Computed values

HfO₂-on-SiO₂ dielectric stack on the (001) surface of silicon, Hf atom (bonded to 8 O at 2.08 to 2.46 Å; 2.1 Å into the amorphous HfO2 from the SiO2/HfO2 interface nearest the channel's upper face) in a stack
functional: r2SCAN ΔSCF on HSE06 geometries
remark: atoms' shifts narrowly missed their lab check; one small model of the interface; a final state kept from drawing electrons into an empty level; the frozen core made Hf's shifts 21% too large in test molecules
Hf 4f BE shift (reference: mean peak position inside the amorphous HfO₂ film): 0.36 eV

amorphous In-Ga-Zn-O (In:Ga:Zn = 1:3:2), O atom (bonded to 2 Ga and 1 Zn; 2.73 Å from the defect) at interstitial H (charge +1; as a hydroxyl; nearest metals Zn at 2.5 Å, Zn at 2.5 Å, In at 2.6 Å, In at 2.7 Å and In at 2.8 Å)
functional: LAK on r2SCAN geometries
remark: such values missed their lab check; a learned potential made the glass
¹⁷O QCC (C_Q): 4.98 MHz

slab model of the tetragonal ZrO₂ (110) surface (P42/nmc, free-standing, 6 cation layers), indices based on a 3.6 × 3.6 × 5.2 Å unit cell, +1.5% in-plane biaxial strain, no adsorbates, symmetry imposed
functional: r2SCAN+rVV10
remark: not checked against measurements; keeps its phase only while its symmetry is held
E_rel with respect to the lowest minimum located for this film: 181 meV per cation

normal As–As bond in the vicinity of the In₀.₅Ga₀.₅As(001)/Al₂O₃ interface (In₀.₅Ga₀.₅As with As termination), 1.2 Å into the In0.5Ga0.5As from interface 2, the lower As-terminated (001) face of In0.5Ga0.5As against Al2O3, at a site bonded to 1 Al + 1 As + 1 Ga + 1 In
functional: HSE06
remark: one site in one model
shortest distance across the site, As-As (charge state 0): 2.47 Å

attack of aqueous F⁻, accompanied by NH₄⁺, on SiGe (modeled by the Ge(SiH₃)₂(OH)-SiH₃ cluster) with rupture of the Ge–Si bond, microsolvated by 3 additional H2O, c(preassociated etchant) = 1 mol/L, direct path without an adduct
functional: ωB97M-V/SMD//B3LYP-D4
remark: this method missed its lab check; rough, as its top isn't a saddle; ωB97M-V's barriers for Ge and SiGe are far above those from measured etch rates
gas-phase electronic component of the free-energy barrier at 25 °C: 135.4 kJ/mol
solvation contribution to the Gibbs free energy of activation (implicit solvent, 25 °C): -40.5 kJ/mol
ΔZPE‡ at 25 °C: 0.1 kJ/mol
thermal enthalpy contribution to ΔG‡ at 25 °C: 1.3 kJ/mol
ΔG‡ − ΔH‡ at 25 °C (entropic term, −TΔS‡): 48.6 kJ/mol

amorphous gallium zinc oxide with an atomic Ga:Zn ratio of 1:1, O atom (neighbours Ga at 1.83 Å (which has 4 O), Ga at 1.84 Å (4 O), Zn at 1.97 Å (3 O); 3.55 Å from the defect) at an O vacancy with one H 2.8 Å away (charge -1; as H on metal; the missing O was bonded to 2 Ga and 1 Zn; the metals nearest to the vacant site are Ga at 1.5 Å, Zn at 1.9 Å, Ga at 2.1 Å, Zn at 3.3 Å and Ga at 3.4 Å)
functional: r2SCAN ΔSCF
remark: not checked against measurements; a learned potential made the glass; metals trap two of the electrons; without the cell's charged background, about 0.2 eV higher per unit of positive charge
O 1s core-level binding energy shift relative to the O average in the defect-free film: 0.00 eV

sinoite (disilicon dinitride oxide), complex formed by a N-on-O antisite defect and substitutional F on the O site, charge +1, spin 1/2, about Cs symmetry, nucleus: Si with 4 N at 1.70 to 1.74 Å, 1.7 Å from the atom with the most spin, mean of 2 alike
functional: DD-PBE0 on HSE06 geometries
remark: the isotropic part lacks core polarization
²⁹Si isotropic hf coupling (Axx + Ayy + Azz)/3: 34.1 MHz
²⁹Si dipolar hyperfine coupling T (A∥ = a_iso + 2T): -0.90 MHz

polar o-phase (Pca21) HfO₂ (101) film with 8 layers of metal ions and vacuum on both sides, polarization along c, 1 NH₂⁻ adsorbed on the positive surface and 1 H⁺ on the negative surface per 36 Å² cell
functional: r2SCAN on r2SCAN+rVV10 geometries
remark: not checked against measurements; the bare film is only metastable
E(products) − E(reactants) per pair of charges put on the faces when the bare slab takes up NH₃: -2.756 eV

second transition state in the aqueous cleavage of the Si-C bond of SiF3-CH2SiH3 (a cluster model of SiC or SiCO) by NH2O⁻, 3 further explicit waters, etchant at 1 mol/L, associative path; at this point: Si-O forms
functional: ωB97M-V/SMD//B3LYP-D4
WBI of the Si–C bond to the leaving group: 0.73
IAO partial charge of the central Si: 1.86 e
leaving-carbon IAO charge: -1.12 e
Wiberg bond index of the forming Si–O bond: 0.15

amorphous In-Ga-Zn-O (In:Ga:Zn = 2:3:1), Zn atom (bonded to 4 O; 3.63 Å from the defect) at interstitial H (charge -1; as H on metal; nearest metals Ga at 1.7 Å, Zn at 1.7 Å, Ga at 2.5 Å, In at 3.5 Å and In at 3.6 Å)
functional: r2SCAN
remark: such values missed their lab check; a learned potential made the glass; usually not the lowest form at this charge; includes a lasting rearrangement of the glass
electric quadrupole interaction constant C_Q(⁶⁷Zn): -21.0 MHz
electric-field-gradient (EFG) asymmetry η: 0.42

SiCl₄* → SiCl₃* + Cl* step on a NiSi(111) slab with Ni/Si termination and 1.9 acac per nm² already adsorbed, 1.54 nm² cell, acac: acetylacetonate
functional: harmonic transition-state theory on optB88-vdW//rev-vdW-DF2
remark: the same calculation in rev-vdW-DF2 missed its lab check on clean surfaces' barriers; the barrier may be too low, as DFT didn't follow the whole path; may be too fast, as any rise to the separated fragments isn't counted
log₁₀ of the forward rate constant kf (s⁻¹) at 200 °C: 4.9
log₁₀ of the forward rate constant kf (s⁻¹) at 300 °C: 6.4
log₁₀ of the forward rate constant kf (s⁻¹) at 400 °C: 7.5
log10 of the reactive uptake coefficient at 300 °C, excluding site blocking by the layer: -3.6

surface reaction Mo((CH₃)₃CN)2Cl₂(a) → Mo((CH₃)₃CN)Cl₂(a) + (CH₃)₃CN(a) on Mo(110) with a preadsorbed B density of 24.0 nm⁻², 1.75 nm² of surface per periodic cell
functional: harmonic transition-state theory on optB88-vdW//rev-vdW-DF2
remark: the same calculation in rev-vdW-DF2 missed its lab check on clean surfaces' barriers; an adsorbed state may be short-lived; the barrier may be far too high, as the path may not begin at the reactant's lowest pose; the search may have missed a lower arrangement of the layer; may be too fast, as any rise to the separated fragments isn't counted
log₁₀ of the forward rate constant kf (s⁻¹) at 200 °C: -5.4
log₁₀ of the forward rate constant kf (s⁻¹) at 300 °C: -1.7
log₁₀ of the forward rate constant kf (s⁻¹) at 400 °C: 1.0

otherwise clean Si(001)-2×1 with rebonded SB steps, reaction Br* + H* → HBr(g) (recombinative desorption) at the two atoms of the upper terrace's last dimer (Ge-Br and Ge-H), 4.73 nm² cell
functional: r2SCAN+rVV10
remark: a structure isn't fully relaxed; the steps were kept buckled, though a level form with spins is lower in some methods
ZPE(separated products) − ZPE(initial state): -0.07 eV

gaseous S(NHMe)(NEtMe), name: (ethylmethylamido)(methylamido)sulfur
functional: PBE0-D3(BJ)//ωB97X-D3(BJ)
remark: not checked against measurements
IP_vert: 8.14 eV
first adiabatic ionization energy: 7.07 eV

bare TiN (100) substrate, surface Ti atom (bonded to 5 N, and to Cl of the adsorbate; level with the adsorbate-free surface's top heavy atom; one of 2 alike) beside intact adsorbed SOCl2, adsorbate coverage of 0.86 per nm²
functional: r2SCAN+rVV10
remark: partly dissociated, with a bond stretched by over 18%; at best metastable, as a reacted form is lower
shortest Ti–N bond: 2.10 Å
d_max(Ti–N): 2.15 Å
Ti–Cl bond length to the adsorbate: 2.50 Å

amorphous GeS2, one CO molecule, at one cell's bottleneck, centred 2.85 Å from the nearest atom of the undisturbed glass, closest contact C to S 3.21 Å
functional: rev-vdW-DF2 on r2SCAN+rVV10 geometries
remark: not checked against measurements; a learned potential made the glass; the barrier is only a lower bound for its path
energy barrier for permeation from the gas phase to the highest saddle point on the most favourable path through the glass: 0.65 eV
ETS − E_min for diffusion (TS: highest point of the easiest path through the glass, min: lowest-energy site): 0.95 eV

amorphous In-Ga-Zn-O (In:Ga:Zn = 10:1:1), O atom (neighbours In at 2.05 Å (which has 5 O), In at 2.07 Å (6 O), In at 2.12 Å (5 O)), pristine, quenched model 5, 1 eV broadening, energies calibrated against the measured ZnO peak
functional: LAK with a full core hole on r2SCAN geometries
remark: such values missed their lab check; a learned potential made the glass
O K-edge absorption onset at a cross section of 0.25 Mb: 531.66 eV
O K-edge XAS centroid (528–548 eV): 538.25 eV
oxygen K-edge absorption peak energy (1st of 2 peaks): 533.5 eV
position of the 2nd of 2 oxygen K-edge absorption peaks: 540.0 eV

N₂ molecule at an interstitial site in amorphous InGaZnO with an In:Ga:Zn ratio of 5:1:6
functional: r2SCAN
remark: a learned potential made the glass; not checked against measurements; a lower hop is often missed; one hop doesn't show how mobile it is
site-to-site standard deviation of the lowest activation energy for a single N₂ hop (sites beside voids, charge 0): 0.36 eV

conversion of [Ge(OH)₄] to [Ge(C₄H₅O₅)(OH)₃] in water with uptake of C₄H₆O₅ and release of H₂O, ligand, in any protonation state: L-malate
functional: r2SCAN-D4/SMD//B3LYP-D4 with no outer waters
remark: not checked against measurements, and ωB97M-V/SMD's mean absolute error on binding constants is 9.3 log units
log10(Keq) at T = 25 °C: -2.6

OH⁻-mediated Si–Ge bond scission in the SiGe model cluster Si(GeH₃)(OH)₂-GeH₃ in water, with 2 extra explicit water molecules and 1 M etchant, via an associative route
functional: PBE0-D3(BJ)/SMD//B3LYP-D4
remark: this method missed its lab check; the change with temperature is unreliable; ωB97M-V's barriers for Ge and SiGe are far above those from measured etch rates
base-10 logarithm of the per-bond Eyring rate in s⁻¹ at 80 °C and an etchant concentration of 1 mol L⁻¹: 4.0

rhombohedral LaAlO3 in R-3c, Pb on Al's site
functional: DD-RSH-CAM
remark: this method missed its lab check
highest stable charge state: 1 e
lowest stable charge state: -1 e

F on O's site in amorphous InGaZnO4 of low density (4.75 g/cm³), at an O site originally bonded to Ga at 1.88 Å, Zn at 2.01 Å, In at 2.26 Å, In at 2.45 Å
functional: HSE06 (relaxed in HSE06)
remark: a learned potential made the glass; not checked against measurements; one site in one model; one of its charges may have a lower form; includes a lasting rearrangement of the glass
(+1/-1) level's depth below the conduction band minimum: -0.15 eV

edge-site Si(OH)F-Si bond of a Si10 cluster model of H-terminated Si(100), oxidized in water by a CH3CO3H + HF mixture, 3 extra waters included explicitly, relative to the preassociated etchant at 1 M, multistep oxidation path
functional: ωB97M-V/C-PCM//B3LYP-D4
remark: this method missed its lab check; the change with temperature is unreliable
lg(k/s⁻¹) per bond from Eyring theory at 80 °C and c(preassociated etchant) = 1 mol/L: 1.4

(0001) surface of GaN, hydrogen-terminated away from the reaction site, reaction SiH4(g) + NH2* → NH(SiH3)* + H2(g) (exchange with a surface group; the two bonds swap partners) at a surface Ga atom, 0.75 ML H coverage, H on an adjacent Ga, 1.05 nm² surface cell
functional: r2SCAN+rVV10
remark: not checked against measurements; a higher saddle may lie on the way; the saddle covers only a later part of the step; the saddle covers only part of the step; the surface rearranged as it relaxed
reverse barrier height with respect to the products in their adsorbed state: 0.37 eV